Computed values

| compound | symmetry | case | theory | remark | result | measured |
|---|---|---|---|---|---|---|
| Ni-Ag-Au compound Ni₂AgAu | P2/m, monoclinic | - | DFT (PBEsol) | - | volume 13.7 Å³ per atom | - |
| P2 Sb2 Sc1 Ti3 | P3m1, trigonal | - | HSE06 hybrid DFT | - | computed band gap 0.00 eV | - |
| rubidium potassium sulfide RbKS₅ | Cm, monoclinic | at 3 GPa | r2SCAN meta-GGA | - | volume 25.4 Å³ per atom | - |
| CaRu3B2 | P6/mmm | on the lattice of CaCo3B2 | SCAN | - | density of states within about 0.2 eV of the Fermi level 0.707 states/eV per atom | - |
| 3R-WSe₂ | R3m, rhombohedral | +1% biaxial strain in the (0001) plane | vdW-DF2 | - | computed smallest direct gap 1.190 eV | unstrained WSe2 (2H, P63/mmc): smallest direct gap = 1.73 eV |
| KH2I | Pmmn | - | HSE06+D3 | - | lowest optical phonon at the zone centre (negative if imaginary) -179.0 cm⁻¹ | - |
| Bi2 Na2 O2 S1 Se1 | P4mm, tetragonal | -0.75% uniaxial strain along [001] | BLYP | - | volume 20.6 Å³ per atom | - |
| F5 H2 In1 | P1, triclinic | - | r²SCAN+D3(BJ) | - | mean electron effective mass 0.59 electron masses | - |
| Ca-La-Ir compound CaLaIr | I4mm, tetragonal | on the lattice of CaLaNi | rSCAN | doubtful | density of states within about 0.2 eV of the Fermi level 0.624 states/eV per atom; mean Fermi velocity 2.265 10⁵ m/s | - |
| Hf-Cd compound Hf₅Cd | P4/mmm, tetragonal | - | r2SCAN meta-GGA | - | volume 22.0 Å³ per atom | - |
| Ti-Mg compound Ti₂Mg | C2/m, monoclinic | - | HSE06 hybrid DFT | - | volume 18.8 Å³ per atom | - |
| Sr2Mg2Ag2Si3Ge | C2 | - | PET-MAD-S 1.6 (machine-learned potential) | - | bulk modulus 60 GPa | - |